Calculated properties

Calculations on the Mn_Ni defect in nickel with DFT-PBEsol yield a m_loc (solute) of 2.8 μ_B and a defect-induced magnetic moment change ΔM of 2.2 μ_B. With DFT (r2SCAN), we obtain for the Fe_Cu defect in copper a m_loc (solute) of 2.9 μ_B and a defect-induced magnetic moment change ΔM of 3.0 μ_B. Calculations on the Co_Ru defect in ruthenium with RPBE yield a m_loc (solute) of 0.0 μ_B and a defect-induced magnetic moment change ΔM of 0.0 μ_B. Calculations on the (Zn_Co–Vac_Co) defect complex in alpha-cobalt (in the energetically most favorable arrangement on its migration route) with RPBE yield a m_loc (solute) of -0.1 μ_B and a defect-induced magnetic moment change ΔM of -3.4 μ_B. With RPBE, we obtain for the Mn_Ir defect in iridium a m_loc (solute) of 2.8 μ_B and a defect-induced magnetic moment change ΔM of 2.2 μ_B.